Pt₂SSe₃ in Pm; PBE+D3(BJ); lattice parameter a: 4.780 angstrom; lattice parameter b: 3.723 angstrom; c-axis length: 6.448 angstrom; calculated density: 9.538 g/cm3; average nearest-neighbor distance ⟨d_NN⟩: 2.468 angstrom